First-principles data

- TiAl2 (space group Cmmm), Pb on the Al site (site 3 of 3), 1 of 24 replaced: PBEsol energy of substitution 1.42 eV
- Au2Ag4In3Sn (space group Amm2): r2SCAN mean atomic volume 20.2 Å³ per atom
- Pt3S2Se2Te2 (space group C2/m): TM near-Fermi-level density of states (DOS, window half-width ≈ 0.4 eV) 0.262 states/eV per atom
- face-centered cubic rhodium metal, substitutional Ir, 1 of 27 replaced: r2SCAN energy of substitution -0.10 eV
- TaW2SnS8 (space group Cm): PET-MAD-S 1.6 (machine-learned potential) (remark: doubtful: it includes the strain energy of another functional's geometry) E_form -0.77 eV per atom
- SrLa3Al8 (space group Cm), neutral La monovacancy (next to 12 Al, 1 La and 3 Sr), 36-atom simulation cell, with respect to the elemental phases: r2SCAN E_form 2.17 eV
- Hf2TeSe7 (space group Pm): r²SCAN+SOC near-Fermi-level density of states (DOS, window half-width ≈ 0.4 eV) 0.124 states/eV per atom, formation energy referenced to the P4/mcc phases of HfTe4 and HfSe4 2.630 meV per atom
- Sc2NbB6 (space group P6/mmm): OFR2 E_form -0.93 eV per atom
- Pt5InBi (space group P4/mmm), neutral Pt antisite on the Bi site, supercell of 28 atoms: PBEsol near-Fermi-level density of states (DOS, window half-width ≈ 0.4 eV) 0.607 states/eV per atom
- MnGe (space group P6/mmm), (10-11) surface, 10.8 Å film: r²SCAN+rVV10 near-Fermi-level density of states (DOS, window half-width ≈ 0.2 eV) 0.465 states/eV per atom, electron spin polarization in an energy window around EF -3.37 %, maximum atom-resolved spin moment 3.712 μ_B
- (110) BaSnNb2O8 surface (space group C2/m), t_film = 10.0 Å: PBEsol surface formation energy 0.69 J m-2
- Ni5In (space group Cmmm), (100) surface, 3.6 Å film: r2SCAN total magnetic moment per atom 0.56 μ_B/atom
- L12 NbRu3 (space group Pm-3m), Si on the Ru site, 1 of 24 replaced: r2SCAN (remark: doubtful) energy of substitution -1.30 eV
- (111) AuCu3-type uranium trialuminide surface, t_film = 4.9 Å: MS-PBEl (remark: not the ground state) near-Fermi-level density of states (DOS, window half-width ≈ 0.2 eV) 1.654 states/eV per atom, electron spin polarization in an energy window around EF 50.21 %, maximum atom-resolved spin moment 2.229 μ_B
- (001) MoSi2O6 surface (space group C2/c), t_film = 7.3 Å: r2SCAN E_vac − E_VBM 6.34 eV
- Hf4ZrSe10 (space group C2/m), two-dimensional (2D) nanosheet, N = 2 layers: r2SCAN E_vac − E_CBM 5.03 eV